Formula, Space group, Case, Functional, Result, expt.
hcp Co, P63/mmc, -, PBEsol, DOS near EF (about ±0.2 eV) 0.851 states/eV per atom; spin polarization near the Fermi level -62.50 %; largest on-site spin moment 1.552 μB; magnetocrystalline anisotropy energy (positive for an easy axis) -0.001 meV/atom; uniaxial magnetocrystalline anisotropy constant Ku (positive for easy axis) -0.008 MJ/m³; orbital magnetic moment μL of the most magnetic species 0.069 μB, "ordered moment = 1.72 μB (for Co, 0 K, neutron diffraction), magnetic anisotropy constant = 0.45 MJ/m³ (300 K)"
RuAl6Si2(10-10) surface, #189, t_film = 11.7 Å, MS1, DOS near EF (about ±0.2 eV) 0.205 states/eV per atom, -
Y3Pd2Zn(10-10) surface, #164, t_film = 8.5 Å, HISS, DOS near EF (about ±0.2 eV) 0.489 states/eV per atom, -
MgSc2Au4In, -, "slab model of the (11-20) surface, around 12 Å thick, {110} surface in the parent cubic setting", HSEsol, DOS near EF (about ±0.2 eV) 0.404 states/eV per atom, -